Computed values

Compound & Case & Theory & Remark & Result \\
\hline
an N vacancy near the interface of HfO2 on GaN(0001) & 6.2 Å into the GaN from interface 2, the N face, (000-1), of GaN against HfO2, at a site bonded to 4 Ga & HSE06 hybrid DFT & one site in one model; this method missed its lab check & +3/+1 trap level above the GaN valence band edge 0.58 eV; energy from the +3/+1 defect transition level up to the GaN CBM 2.63 eV; (+3/+1) charge transition level above the a-HfO$_{2}$ VBM 1.20 eV; trap depth below the conduction band of amorphous HfO$_{2}$, +3/+1 transition 4.36 eV; +1/0 trap level above the GaN valence band edge 3.09 eV; energy from the +1/0 defect transition level up to the GaN CBM 0.12 eV \\
OH-treated Ga dangling bond (N3 back-bonded) near the SiO$_{2}$/GaN interface on the polar faces & 0.6 Å inside GaN from interface 1, SiO$_{2}$/GaN on the (0001) Ga face & r2SCAN meta-GGA & one site in one model; one charge is only metastable; a lower structure may be missing; the passivant also bonds to other atoms; the same calculation in HSE06 missed its lab check & +1/0 trap level above the GaN valence band edge -0.49 eV \\
V_Ga-H complex near the interface of coherently strained Al$_{0.25}$Ga$_{0.75}$N on GaN(0001) & 4.2 Å into the Al0.25Ga0.75N from interface 1, the Ga face, (0001), of GaN against Al0.25Ga0.75N & HSE06 hybrid DFT & one site in one model; this method missed its lab check & 0/-1 trap level above the GaN valence band edge 1.28 eV; -1/-2 trap level above the GaN valence band edge 1.68 eV \\
an N dangling bond (backed by two Si) with added F near the interface of Si3N4 on the polar faces of GaN & 2.5 Å into the amorphous Si3N4 from interface 2, the N face, (000-1), of GaN against Si3N4 & r2SCAN meta-GGA & one site in one model; one charge is only metastable; the glass itself may hold the carrier; a lower structure may be missing; the passivant doesn't stay bonded at the defect; the defect moves or rebonds away from this site; the same calculation in HSE06 missed its lab check & +2/+1 trap level above the GaN valence band edge 0.26 eV \\
an O vacancy near the interface of Al2O3 on GaN(0001) & 4.8 Å into the amorphous Al2O3 from interface 1, the Ga face, (0001), of GaN against Al2O3 & r2SCAN meta-GGA & one site in one model; includes a wider rearrangement of the stack; the defect moves or rebonds away from this site; a lower structure may be missing; the same calculation in HSE06 missed its lab check & +2/0 trap level above the GaN valence band edge 2.33 eV \\
Ga vacancy near the pseudomorphic Al$_{0.5}$Ga$_{0.5}$N/GaN(0001) interface & GaN (000-1) N-face against Al$_{0.5}$Ga$_{0.5}$N, interface 2, 3.5 Å into Al$_{0.5}$Ga$_{0.5}$N, site bonded to 4 N & HSE06 hybrid DFT & one site in one model; a metastable level; a broken-symmetry spin state; this method missed its lab check & +1/0 trap level above the GaN valence band edge 0.52 eV; energy from the +1/0 defect transition level up to the GaN CBM 2.69 eV; +1/0 trap level above the Al$_{0.5}$Ga$_{0.5}$N valence band edge 0.94 eV; energy from the +1/0 defect transition level up to the Al$_{0.5}$Ga$_{0.5}$N CBM 3.21 eV \\
V_Ga near the interface of Al$_{2}$SiO$_{5}$ with the (0001) face of GaN & 6.1 Å into GaN from interface 1, Ga-polarity (0001) face of GaN touching Al$_{2}$SiO$_{5}$, 4 bonds to N & HISS & one site in one model; a metastable level in HSE06; the defect moves or rebonds away from this site; not converged with the cell's size; the same calculation in HSE06 missed its lab check & +3/0 trap level above the GaN valence band edge 1.45 eV \\